Calculated properties

Q: What does HISS give for an O vacancy near the interface of monoclinic HfO2(001) on amorphous SiO2 (2.5 Å into the monoclinic HfO2 from interface 1, total charge 0, reaction: among the atoms of the O vacancy + H2, a step that breaks Hf-H and forms Hf-H and Hf-H) (remark: one path at one site in one model; a more direct path may be much lower; a doubtful saddle; no saddle lies above both ends; the path dips below its end; the products have a lower arrangement; not checked against measurements)?
A: The backward barrier is 1.00 eV.

Q: What does HISS give for V_O near the a-SiO2/a-InGaZnO4 interface (0.1 Å into the amorphous SiO2 from interface 2, total charge +2, reaction: H in the O vacancy + H on a nearby anion → the vacancy + H2) (remark: one path at one site in one model; the end was held apart, and is no minimum; a doubtful saddle; no saddle lies above both ends; not checked against measurements)?
A: The backward barrier is 0.00 eV.